Computed values

Formula, Space group, Case, Method, Result
Cs₂TeF₆, No. 225, -, r2SCAN+rVV10, theoretical density 4.42 g/cm^3; E_compound − E_competing phases 70 meV per atom; cohesive energy Ec 3.68 eV atom⁻¹
Ga₂PtLi₂, No. 166, -, r2SCAN+rVV10, magnetic moment per atom 0.00 Bohr magnetons per atom
HgSrRb₂Sb₂, No. 26, -, r2SCAN+rVV10, ΔEf -0.71 eV atom⁻¹
Al₂Cu₂Ca, No. 139, -, r²SCAN, average volume per atom 17.7 Å³ per atom
NaIr(SO4)2, P-3, -, r²SCAN, average volume per atom 12.2 Å³ per atom
ordered In₀.₅Ga₀.₅N, No. 33, -, LDA, ΔEf -0.45 eV atom⁻¹
molybdenum sulfide selenide, No. 164, -, "derived from a calculation of masses (PBEsol's bands fitted to HSE06's, without spin-orbit coupling)", limited electron m*_DOS (HSE06) 2.27 mₑ
CdBa₂As₂, No. 36, temperature: 300, "Boltzmann equation in PET-MAD, on a structure that the potential relaxed and DFT didn't", "average κL at 300 K (MLIP, BTE) 1.16 W/(m·K); maximum directional lattice thermal conductivity κ_lat at T = 300 K (BTE with MLIP force constants) 1.61 W/(m·K); κL along the lowest-κ direction at 300 K (MLIP, BTE) 0.80 W/(m·K); highest-to-lowest directional ratio of lattice thermal conductivity κl at 300 K obtained by solving the BTE with a machine learning potential (MLP) 2.02; mean phonon thermal conductivity κph at 300 K for isotopically pure material (Boltzmann transport, machine-learned force field) 1.17 W/(m·K); MLIP-predicted mean relative line width of the phonon modes at 300 K from the Peierls-Boltzmann equation 2.7 %"
MgNaAs, No. 129, -, "a calculation of effective masses (r2SCAN on HSE06's structure, without spin-orbit coupling)", effective hole mass mh* along the direction of smallest mass 0.49 mₑ; maximum eigenvalue of the hole effective-mass tensor 2.68 mₑ; energy separation to the next band at the valence band maximum 0.00 eV; minimum CB to CB+1 separation ΔE_min around the CBM 0.44 eV; smallest separation ΔE_min to the next band for near-edge hole states 0.00 eV; larger of the average electron and hole effective masses in r2SCAN 0.67 mₑ
SrAuBi, P63mc, -, linear response in PBEsol, electron-phonon coupling constant 0.06
Ga₃PtLa, No. 107, -, r²SCAN, ΔEf -0.91 eV atom⁻¹
PtTcZrSc, No. 216, -, r²SCAN, electrical resistivity of a square nanowire 8 nm wide at 300 K (r2SCAN) 38.7 uOhm cm